Computed values

According to HSE06 on r2SCAN geometries, an O atom (bonded to 2 In and 2 Zn at 1.98 to 2.12 Å) in a-InZnO (In:Zn = 1:1) (defect-free, quenched sample 5) (remark: such values missed their lab check; a learned potential made the glass) has a quadrupole coupling C_Q of ¹⁷O of 3.52 MHz.
At the r²SCAN level, Li interstitial at the Si-core 90° Shockley partial dislocation in SiC (silicon carbide) (space group F-43m, no. 216) (Burgers vector 1/6⟨112⟩, line along ⟨110⟩, glide plane (111), core structure: glide set, with the double-period reconstruction, one defect per 12.3 Å of line) (remark: this method missed its lab check in Si) shows a binding energy to the dislocation (positive if they attract, Fermi level 0.52 eV above the valence band) of 0.51 eV and a binding energy to the dislocation (positive if they attract, Fermi level 1.72 eV above the valence band) of 0.51 eV.
According to RPBE//rev-vdW-DF2, SiH4* → SiH3* + H* on O-precovered, Si-terminated tetragonal WSi2(112) (14.5 O/nm²) (1.24 nm² cell) (remark: the surface itself rearranges; the layer has a lower arrangement that the search missed; the barrier may be too high, as the path starts above the reactants' lowest state; the layer rearranges into a higher form than its reference, and a lower one may exist; may include a further rebuilding of the surface; the reactant is unbound in this method, so this means little) has an activation barrier from the adsorbed reactant of 2.50 eV.
At the HSE level, O on N's site next to a vacancy of B in BN (space group F-43m) (charge -1, spin 1/2, about Cs symmetry, nucleus: N with 4 B at 1.56 to 1.59 Å, 2.44 Å from the atom with the most spin, mean of 2 alike) shows an isotropic ¹⁴N hyperfine coupling a of 7.62 MHz, an axial ¹⁴N hyperfine coupling b (A∥ = a + 2b) of 2.51 MHz, a quadrupole coupling eQVzz/h of ¹⁴N of 0.17 MHz, a field-gradient asymmetry η of 0.08, a net spin on the atom (in its Voronoi cell) of 0.039 electrons and a net s spin on the atom (in its PAW sphere) of 0.003 electrons.